Simulation summary

With transition-state theory on r2SCAN+rVV10 (no better than guessing on published processes), we obtain for the initial uptake of bis(ethylcyclopentadienyl)ruthenium after the inhibitor aniline (100 Pa; a layer with a one-molecule gap in each cell wherever it stays) on model native CuO_x surface (Cu<sub>2</sub>O(100), 5.6 bridge-bonded OH per nm²) relative to a model SiOCH surface (methylated amorphous SiO<sub>2</sub>, 2.8 Si-CH<sub>3</sub> and 1.4 OH per nm²) (precursor gas at 10 Pa) (remark: this method missed its lab check on sticking probabilities; first steps on ideal surfaces, not a film's selectivity; one patch of a glass that a learned potential made; the limits are for a further step that takes 1 s or no time; the slab may have a lower form; this approach missed its lab check on selectivity; uptake on SiOCH is rough; uptake on oxidised Cu is rough) a lower bound on log10 of the oxidized Cu:SiOCH uptake-rate ratio at 150 °C of 1.1 and an upper limit of log10 of the uptake rate on oxidized Cu over that on SiOCH at 150 °C of 5.0.